First-principles data

zirconium platinum nitride (Zr4Pt2N) in Fd-3m, cubic
functional: r2SCAN+rVV10
ρ: 10.52 g/cm^3
formation energy ΔEcp relative to the most competing phases: -2 meV/atom
cohesive energy: 7.18 eV/atom
Fermi-level density of states: 0.20 per eV per atom

ordered HgSe0.5S0.5 in P-4m2, tetragonal
functional: G0W0 from r2SCAN
G0W0 band narrowing at the Fermi level (r2SCAN starting point): -14 %
occupied bandwidth from G₀W₀ on top of r²SCAN: 7.78 eV
G_0W_0(r²SCAN) QP spectral weight Z at the Fermi energy: 0.678

ordered Mg0.5Cd0.5S in P-4m2, tetragonal
functional: DFT-r2SCAN
net magnetization: 0.00 μB per atom

PtSbP in Pbca
functional: HSE06+D3
cell volume per atom: 18.5 A^3/atom

BaIn4Se7 in Pmn21
functional: r2SCAN+rVV10
bulk elastic modulus: 25 GPa

hafnium zirconium nitride (Hf3Zr2N4) in C2/m, monoclinic
functional: DFT-r2SCAN
Fermi-level density of states: 0.453 per eV per atom

calcium zinc oxide (Ca4ZnO5) in I4, tetragonal
functional: DFT-HSE06
minimum vertical separation between the two lowest conduction bands near the CBM (HSE06, up to 5 eV): 2.22 eV
larger of the average electron and hole effective masses in HSE06: 2.818 mₑ

BeAl2SiN4 in I-42m, tetragonal
functional: at 0 K, r2SCAN
maximum rij^S: 0.79 pm/V
highest ratio of constant-strain n³r to relative permittivity along the field: 0.81 pm/V
clamped (n³r)_max: 7.0 pm/V

Zr8O3N4 in R-3m, rhombohedral
functional: DFT-r2SCAN
cell volume per atom: 12.8 A^3/atom

cesium niobium sulfide (Cs3Nb2S11) in P2_1/c, monoclinic
functional: r2SCAN+rVV10
net magnetization: 0.00 μB per atom

Cu2ZnSiTe2S2 in C2, monoclinic
functional: DFT-r2SCAN
a-axis lattice thermal conductivity at 300 K (r2SCAN, phonon BTE): 6.00 W/m-K
phonon thermal conductivity along b at 300 K from r²SCAN Boltzmann transport calculations: 5.89 W/m-K
κL along c at 300 K (r2SCAN-BTE): 6.03 W/m-K
κ-weighted median phonon MFP (r2SCAN, BTE, 300 K): 118.3 nm
direction-averaged phonon thermal conductivity of the isotopically pure crystal at 300 K from the Boltzmann transport equation with r2SCAN: 6.03 W/m-K
Γ_4ph/Γ_total of heat-carrying phonons at 300 K (r2SCAN, BTE): 11.3 %

Au5CdAl2 in Immm, (100) surface
functional: DFT-r2SCAN
work function φ: 4.42 eV

rubidium uranium oxide (RbUO3) in Pm-3m, cubic
functional: DFT-HSE06
computed smallest valence-to-conduction band separation at the same k-point: 3.75 eV

Pt-Ag compound Pt5Ag in P-3m1, trigonal
functional: DFT-r2SCAN
bulk elastic modulus: 232 GPa

Cu2Ga2Se3S in C2, monoclinic
functional: Boltzmann equation in r2SCAN
fraction of the phonon thermal conductivity carried by interband tunneling at 300 K (r2SCAN BTE): 1.00 %
max-to-min anisotropy ratio of the phonon thermal conductivity at 300 K from r²SCAN BTE calculations: 1.11
lowest directional κL at 300 K (r2SCAN, phonon BTE): 6.76 W/m-K
r2SCAN BTE mode-averaged phonon linewidth normalized by frequency at 300 K: 2.10 %
directionally averaged lattice contribution to the thermal conductivity at 300 K (DFT, r2SCAN): 7.02 W/m-K

Sc3GeN2 in P-3m1, temperature: 300
functional: DFT-r2SCAN
Γ_4ph/Γ_total of heat-carrying phonons at 300 K (r2SCAN, BTE): 9.4 %
κ-weighted median phonon MFP (r2SCAN, BTE, 300 K): 14.9 nm